| Crystal | Case | Theory | Remark | Result |
|---|---|---|---|---|
| wurtzite ZnO with Zr on 2.08% of the cation sites and compensating vacancies on 2.08% of the cation sites | stress-free, one quasi-random Zn46ZrO48 cell, single domain | DFT-r2SCAN | not checked against measurements | elastic constant C11 197 GPa; elastic constant C12 122 GPa; elastic constant C13 104 GPa; elastic constant C33 197 GPa; elastic constant C44 38 GPa |
| wurtzite-structure ZnS with 25% of its cation sites occupied by Mg | stress-free, one quasi-random Zn36Mg12S48 cell, single domain | DFT-PBEsol | not checked against measurements | elastic constant C11 112 GPa; elastic constant C12 57 GPa; elastic constant C13 47 GPa; elastic constant C33 127 GPa; elastic constant C44 24 GPa |
| wurtzite Zn0.67Mg0.33O with Ca on 16.7% of the cation sites | stress-free, one quasi-random Zn24Mg16Ca8O48 cell, single domain | DFT (LDA) | not checked against measurements | elastic constant C11 187 GPa; elastic constant C12 119 GPa; elastic constant C13 108 GPa; elastic constant C33 138 GPa; elastic constant C44 41 GPa |
| Al,P-codoped polar orthorhombic Hf₀.₅Zr₀.₅O₂ (Pca2₁) with 3.12% Al and 3.12% P on the cation sites | stress-free, one quasi-random Hf15Zr15AlPO64 cell, single domain, axis 1 the long one and 3 along the polarization as counted from fluorite | DFT-PBEsol | not checked against measurements | elastic constant C11 313 GPa; elastic constant C22 359 GPa; elastic constant C33 369 GPa; elastic constant C23 125 GPa; elastic constant C13 106 GPa; elastic constant C12 122 GPa |
| HfO₂ (polar orthorhombic, Pca2_1) co-doped with Y on 12.5% and Ge on 6.25% of cation sites, with charge-compensating vacancies on 3.12% of the O sublattice | stress-free, one quasi-random Hf26Y4Ge2O62 cell, single domain, axis 1 the long one and 3 along the polarization as counted from fluorite | DFT-HSE06 | not checked against measurements | elastic constant C11 307 GPa; elastic constant C22 373 GPa; elastic constant C33 367 GPa; elastic constant C23 116 GPa; elastic constant C13 88 GPa; elastic constant C12 113 GPa |
| wurtzite ZnS with Ca on 4.17% of the cation sites | stress-free, one quasi-random Zn46Ca2S48 cell, single domain | DFT-PBEsol | not checked against measurements | elastic constant C11 118 GPa; elastic constant C12 58 GPa; elastic constant C13 49 GPa; elastic constant C33 132 GPa; elastic constant C44 26 GPa |
| wurtzite ZnS with Cd on 33.3% of the cation sites | stress-free, one quasi-random Zn32Cd16S48 cell, single domain | r2SCAN+rVV10 | not checked against measurements | elastic constant C11 110 GPa; elastic constant C12 59 GPa; elastic constant C13 49 GPa; elastic constant C33 129 GPa; elastic constant C44 22 GPa |
| orthorhombic HfO₂ (Pca21, No. 29) with 12.5% of its cations replaced by La, one (001) cation plane being filled before the adjacent one is started, and 3.12% of its O sites left vacant to balance the charge | stress-free, Hf28La4O62 cell, single domain, axis 1 the long one and 3 along the polarization as counted from fluorite | DFT-PBEsol | not checked against measurements; the polar phase is strongly distorted | elastic constant C11 352 GPa; elastic constant C22 379 GPa; elastic constant C33 345 GPa; elastic constant C23 128 GPa; elastic constant C13 115 GPa; elastic constant C12 141 GPa |